DFT results

Within r2SCAN, PaCoP (P-3m1) is found to have a product of resistivity and electron mean free path along the least favourable axis of 34.6 ×10⁻¹⁶ Ω m².
Within r2SCAN, Y2AuZn16 (R3m) is found to have a product of resistivity and electron mean free path along the least favourable axis of 24.7 ×10⁻¹⁶ Ω m².
Ti3GaC2 (P63/mmc) was studied in r2SCAN, where its product of resistivity and electron mean free path along the least favourable axis equals 62.6 ×10⁻¹⁶ Ω m².
Zr3Ir2CuZnGa2 (Amm2) was studied in r2SCAN, where its product of resistivity and electron mean free path along the least favourable axis equals 58.2 ×10⁻¹⁶ Ω m².